First-principles data

| compound | space group | case | functional | remark | result |
|---|---|---|---|---|---|
| BaAgSi (barium silver silicide) | Immm, orthorhombic | neutral vacancy on the Ba sublattice (VBa), pure-element reservoirs, 24-atom supercell | DFT-LDA | doubtful: it includes the strain energy of another functional's geometry | formation energy E_f 3.4 eV |
| CsAgBr2 (cesium silver bromide) | - | (100)-oriented slab, thickness t ≈ 10 Å | HSE | - | ionization potential (IP) 6.1 eV |
| Pt3B (platinum boride) | P6322, hexagonal | Se atom occupying a B lattice site (SeB), sublattice concentration 1/6 | HSE | - | DOS near EF (about ±0.4 eV) 0.340 states/eV per atom |
| Ba2Sr2O3 (barium strontium oxide) | Cmm2, orthorhombic | - | GGA-PBEsol | - | bulk modulus B0 39 GPa |
| In2Ga4AlSb7 (indium gallium aluminum antimonide) | Imm2, orthorhombic | Se atom occupying a Sb lattice site (SeSb) (next to 1 Ga and 3 In), sublattice concentration 1/14 | optPBE-vdW | doubtful | substitution energy -0.4 eV |
| InSSeZr(11-20) slab | R3m, rhombohedral | 3.6 Å thick | r²SCAN | - | workfunction 4.3 eV |
| WCrB (tungsten chromium boride) | Immm, orthorhombic | (100) surface, 9.1 Å thick | BLYP | - | workfunction 3.9 eV |
| MgTi2C (magnesium titanium carbide) | R3m, rhombohedral | N atom occupying a C lattice site (NC), sublattice concentration 1/7 | BEEF-vdW | - | DOS near EF (about ±0.4 eV) 0.744 states/eV per atom |
| BLaS3(100) slab | P21/m, monoclinic | 15.1 Å thick | HSE | - | ionization potential (IP) 6.2 eV |
| SrAu10Al2 intermetallic | P-1, triclinic | - | GGA-PBEsol | - | DOS near EF (about ±0.4 eV) 0.280 states/eV per atom |
| HfAuAl intermetallic | P-62m, hexagonal | (10-10) surface, 11.7 Å thick | r²SCAN | - | surface energy σ 2.1 J m⁻² |
| Al2As2InN(11-20) slab | P3m1, trigonal | 5.8 Å thick | TASK | - | ionization potential (IP) 5.3 eV |
| Ge6SiSn | R3m, rhombohedral | - | BEEF-vdW | - | DOS near EF (about ±0.4 eV) 0.047 states/eV per atom |
| MgTiZn6 intermetallic | P4/mmm, tetragonal | - | GGA-PBEsol | - | DOS near EF (about ±0.4 eV) 0.538 states/eV per atom |
| TaNb2CrN2 | P4/nmm | - | GGA-PBEsol | - | DOS near EF (about ±0.4 eV) 0.545 states/eV per atom |
| S4Se2SnW2 | - | Cl atom occupying a Se lattice site (ClSe) (next to 1 Sn and 2 W) in a sheet, 16.7% Cl doping | GGA-PBEsol | doubtful | workfunction 5.0 eV |